{"formula": "single Sr atom on Se-deficient freestanding monolayer 1T-HfSe2, with a closest pair of Se atoms removed from the top and bottom surfaces", "case": "at the energy maximum along the penetration reaction coordinate", "xc": "r²SCAN+rVV10", "remark": "the spin state depends on the k-mesh", "Hirshfeld moment of Sr [μB]": 0.17, "net spin moment [μB]": 2}